Computed values

Crystal & Symmetry & Case & Method & Remark & Electron trapping cross-section at 300 K, direct multiphonon mechanism, trap charge +3 before capture [cm²] \\
\hline
wurtzite GaN & P6$_{3}$mc, No. 186 & Ga on the N site ($\mathrm{Ga_{N}}$), total magnetization (μB): 1 for q = +3, 2 for q = +2, metastable minimum for q = +2 & HISS + one-dimensional multiphonon theory with HSE06 coupling & one charge is never the lowest (negative U); one vibration describes it poorly; from an extrapolated curve; other routes probably dominate; depends on where the coupling is taken; such values missed their lab check badly, and real capture can be far faster & 2.4e-22 \\